Simulation summary

Sb₂Te₃, As-on-Te substitution (As_Te) (6-fold site) in a sheet, under -2% of biaxial strain in its plane, 8.33% As by PBE -> z_max − z_min of the atomic positions 7.454 angstrom, average of the 6 shortest interatomic distances from the doping site 3.019 angstrom, relative variation of the area per atom 0.000 %
ordered GeS₀.₅Se₀.₅, neutral missing Ge atom (V_Ge) (5-fold site) in a sheet, 36-atom cell by PBEsol -> z_max − z_min of the atomic positions 2.655 angstrom, average outward displacement of the defect's nearest neighbors 0.045 angstrom, maximum host-atom displacement 0.157 angstrom
Bi₃SbSe₆, neutral missing Se atom (V_Se) (site 1 of 6) in a sheet, 20-atom cell by PBEsol -> z_max − z_min of the atomic positions 6.904 angstrom, average outward displacement of the defect's nearest neighbors -0.073 angstrom, maximum host-atom displacement 0.181 angstrom
ZnBi₂Se₄, As-on-Se substitution (As_Se) (next to 3 Zn) in a sheet, 6.25% As by PBEsol -> z_max − z_min of the atomic positions 9.918 angstrom, average of the 3 shortest interatomic distances from the doping site 2.596 angstrom, relative variation of the area per atom -0.083 %
H2FeO2 (P-3m1), sheet, 2 layers by rev-vdW-DF2 -> z_max − z_min of the atomic positions 8.838 angstrom, average interlayer spacing 4.686 angstrom
ZrTi₃Te₄P₂, neutral missing Ti atom (V_Ti) (site 3 of 3) in a sheet, 20-atom cell by PBEsol -> z_max − z_min of the atomic positions 6.643 angstrom, average outward displacement of the defect's nearest neighbors 0.069 angstrom, maximum host-atom displacement 0.648 angstrom
HfS₂, neutral S on the Hf site (S_Hf) in a sheet, 36-atom cell by PBEsol -> z_max − z_min of the atomic positions 3.400 angstrom, average outward displacement of the defect's nearest neighbors -0.050 angstrom, maximum host-atom displacement 0.863 angstrom
TaSe₂, neutral missing Ta atom (V_Ta) in a sheet, 36-atom cell by PBE -> z_max − z_min of the atomic positions 3.301 angstrom, average outward displacement of the defect's nearest neighbors -0.015 angstrom, maximum host-atom displacement 0.109 angstrom
Bi₂Sb₂S₃Te₃, neutral missing Te atom (V_Te) (site 2 of 3) in a sheet, 20-atom cell by PBE -> z_max − z_min of the atomic positions 7.429 angstrom, average outward displacement of the defect's nearest neighbors -0.093 angstrom, maximum host-atom displacement 0.420 angstrom
SnBiSbTe4, neutral Sn vacancy in a sheet, 28-atom cell by PBE -> z_max − z_min of the atomic positions 11.07 angstrom, average outward displacement of the defect's nearest neighbors -0.095 angstrom, maximum host-atom displacement 0.378 angstrom
HfSeTe, neutral Te vacancy in a sheet, under +2% of biaxial strain in its plane, 36-atom cell by PBEsol -> z_max − z_min of the atomic positions 3.489 angstrom, average outward displacement of the defect's nearest neighbors 0.378 angstrom, maximum host-atom displacement 0.389 angstrom
HfSn₂S₄Se₂, neutral Se on the S site (Se_S) (site 3 of 4) in a sheet, 27-atom cell by PBE -> z_max − z_min of the atomic positions 3.358 angstrom, average outward displacement of the defect's nearest neighbors 0.014 angstrom, maximum host-atom displacement 0.104 angstrom
Bi₂InSbTe₃Se₃, neutral Se on the Te site (Se_Te) (next to 1 Bi and 2 In) in a sheet, 20-atom cell by PBE -> z_max − z_min of the atomic positions 7.365 angstrom, average outward displacement of the defect's nearest neighbors -0.035 angstrom, maximum host-atom displacement 0.064 angstrom
Ge₄P₂BrCl, C-on-P substitution (C_P) (site 1 of 2) in a sheet, 25% C by PBEsol -> z_max − z_min of the atomic positions 8.203 angstrom, average of the 4 shortest interatomic distances from the doping site 2.036 angstrom, relative variation of the area per atom -2.615 %
SnSe₂, neutral missing Se atom (V_Se) in a sheet, 36-atom cell by PBE -> z_max − z_min of the atomic positions 3.363 angstrom, average outward displacement of the defect's nearest neighbors 0.329 angstrom, maximum host-atom displacement 0.329 angstrom
C, substitutional N impurity (N_C) in a sheet, under +1.5% of biaxial strain in its plane, 5.56% N by PBEsol -> z_max − z_min of the atomic positions 0.000 angstrom, average of the 3 shortest interatomic distances from the doping site 1.438 angstrom, relative variation of the area per atom 0.000 %
Y2Te2S, neutral S-on-Te antisite in a sheet, 35-atom cell by PBE -> z_max − z_min of the atomic positions 6.816 angstrom, average outward displacement of the defect's nearest neighbors -0.052 angstrom, maximum host-atom displacement 0.060 angstrom
BiSbTe₃, neutral Bi on the Sb site (Bi_Sb) in a sheet, 20-atom cell by PBEsol -> z_max − z_min of the atomic positions 7.531 angstrom, average outward displacement of the defect's nearest neighbors 0.059 angstrom, maximum host-atom displacement 0.088 angstrom
InGaS2, Ge substituting for Ga in a sheet, 25% Ge by r²SCAN -> z_max − z_min of the atomic positions 4.901 angstrom, average of the 4 shortest interatomic distances from the doping site 2.528 angstrom, relative variation of the area per atom 2.276 %
Sb2Se2Te, Si substituting for Sb (next to 6 Se) in a sheet, under -1.6% of biaxial strain in its plane, 25% Si by LDA -> z_max − z_min of the atomic positions 6.759 angstrom, average of the 6 shortest interatomic distances from the doping site 2.658 angstrom, relative variation of the area per atom 0.000 %
ordered In₀.₅Ga₀.₅O, Cd-on-In substitution (Cd_In) in a sheet, 11.1% Cd by PBE -> z_max − z_min of the atomic positions 5.435 angstrom, average of the 3 shortest interatomic distances from the doping site 2.122 angstrom, relative variation of the area per atom -0.064 %
TlGaSSe, As-on-S substitution (As_S) in a sheet, 25% As by PBE -> z_max − z_min of the atomic positions 5.595 angstrom, average of the 3 shortest interatomic distances from the doping site 2.467 angstrom, relative variation of the area per atom -2.299 %
InTe, neutral In vacancy in a sheet, 36-atom cell by PBEsol -> z_max − z_min of the atomic positions 5.604 angstrom, average outward displacement of the defect's nearest neighbors -0.776 angstrom, maximum host-atom displacement 1.343 angstrom
SrH2, (001) film, about 14 Å thick, with F for the outermost H by PBEsol -> z_max − z_min of the atomic positions 12.93 angstrom, first-neighbor distance from a substitutional site to the film's host atoms 2.374 angstrom
YZrCl2, neutral Zr vacancy in a sheet, 36-atom cell by PBE -> z_max − z_min of the atomic positions 6.176 angstrom, average outward displacement of the defect's nearest neighbors -0.039 angstrom, maximum host-atom displacement 0.161 angstrom
W2MoS5Se, neutral S vacancy (site 3 of 5) in a sheet, 27-atom cell by r²SCAN -> z_max − z_min of the atomic positions 3.315 angstrom, average outward displacement of the defect's nearest neighbors -0.016 angstrom, maximum host-atom displacement 0.069 angstrom
MgH₄ZnO₄, neutral missing H atom (V_H) (site 1 of 2) in a sheet, 20-atom cell by PBE -> z_max − z_min of the atomic positions 4.038 angstrom, average outward displacement of the defect's nearest neighbors 0.073 angstrom, maximum host-atom displacement 0.108 angstrom
TaAsBr, Ge-on-As substitution (Ge_As) in a sheet, 14.3% Ge by PBE -> z_max − z_min of the atomic positions 3.531 angstrom, average of the 3 shortest interatomic distances from the doping site 2.595 angstrom, relative variation of the area per atom 0.958 %
BiSbSeTe₂, neutral Sb on the Bi site (Sb_Bi) (next to 3 Se and 3 Te) in a sheet, 20-atom cell by PBE -> z_max − z_min of the atomic positions 7.343 angstrom, average outward displacement of the defect's nearest neighbors -0.066 angstrom, maximum host-atom displacement 0.111 angstrom
MoTe2, As substituting for Te in a sheet, 7.14% As by PBE -> z_max − z_min of the atomic positions 3.745 angstrom, average of the 3 shortest interatomic distances from the doping site 2.565 angstrom, relative variation of the area per atom -1.236 %
TaSnSe4 (P2/m), sheet, 1 layer by PBE+D3(BJ) -> z_max − z_min of the atomic positions 3.151 angstrom, lattice parameter a 3.624 angstrom, lattice parameter b 6.750 angstrom
HfSSe, neutral Hf vacancy in a sheet, 36-atom cell by PBE -> z_max − z_min of the atomic positions 3.136 angstrom, average outward displacement of the defect's nearest neighbors 0.146 angstrom, maximum host-atom displacement 0.280 angstrom